Calculated properties

formula; space group; case; theory; remark; result; lab value
AuBi2NiTl2; Pna21; -; DFT-PBE; -; cell volume per atom 26.4 Å^3/atom; -
NiB; P63/mmc; on the lattice of RhB; DFT-PBEsol; -; magnetization M 0.00 μ_B/atom; -
N2NaNb; R-3m; +2% biaxial strain parallel to (0001); SCAN; -; calculated Eg 1.20 eV; -
AlGa2In3Se6; -; sheet, strained +1.2% along both in-plane axes; HSE06@PBE; doubtful; E_vac − E_CBM 4.17 eV; -
Ge2O6PbSr; P4/mmm; -; DFT (r2SCAN); -; bulk modulus B 193 GPa; -
AgAu; Pm; -; DFT-PBEsol; -; heat of formation -0.05 eV per atom; Ag0.5Au0.5 (alloy, Fm-3m): formation enthalpy = -0.95 kcal/mol, or -0.0412 eV/atom (solid solution)
CoIr2Ru3; P-3m1; under uniaxial strain of +1.5% in the [0001] direction, other dimensions fixed; DFT (r2SCAN); -; "density of electronic states g(E) within roughly 0.2 eV on either side of the Fermi level 0.984 states/eV per atom; spin polarisation near the Fermi level -4.68 %; maximum site-projected spin moment 1.939 Bohr magnetons"; -
ordered MoS1.25Se0.75; P3m1; +2% biaxial strain parallel to (0001), zero out-of-plane strain; PET-MAD-S 1.6+D3(BJ) (machine-learned potential); -; "total energy per atom referenced to zero strain 10.74 meV atom⁻¹; mean in-plane stress (negative in compression) 4.302 GPa"; -
Heusler FeRu2Si; -; -; DFT-PBE; -; lowest ω_opt(Γ) (< 0 if imaginary) 217.0 cm⁻¹; -
HgPSe2; R-3m; at 1 GPa; DFT-PBE; -; "lattice parameter a 3.852 Å; lattice constant c 20.52 Å; ρ_calc 7.358 g/cm³; average nearest-neighbor distance 2.730 Å; shortest P–X distance (X in the first shell) 2.646 Å; largest P–ligand distance in the first coordination shell 2.646 Å"; -
WMoO6; P4cc; +0.75% uniaxial strain along [001]; DFT-PBEsol; -; "total energy per atom referenced to zero strain 0.243 meV atom⁻¹; uniaxial stress (+ tensile, − compressive) 1.041 GPa"; -
C3Hf2NZr2; R-3m; -1% biaxial strain parallel to (0001); DFT-PBEsol; -; "density of electronic states g(E) within roughly 0.2 eV on either side of the Fermi level 0.164 states/eV per atom; total energy per atom referenced to zero strain 4.464 meV atom⁻¹; mean in-plane stress (negative in compression) -5.710 GPa"; -